First-principles data

| Formula | Space group | Theory | Average volume per atom [Å³ per atom] |
|---|---|---|---|
| VFe2Al | Fm-3m | BLYP | 12.0 |